amorphous In-Zn oxide (In:Zn = 1:2), Zn atom (bonded to 4 O; 3.08 Å from the defect) at an O vacancy (charge +2; the missing O was bonded to 4 Zn; nearest metals Zn at 2.0 Å, Zn at 2.4 Å, Zn at 2.8 Å, Zn at 2.8 Å and Zn at 3.1 Å) | HSE06 on r2SCAN geometries (remark: such values missed their lab check; a learned potential made the glass; includes a lasting rearrangement of the glass) | ⁶⁷Zn C_Q: 15.5 MHz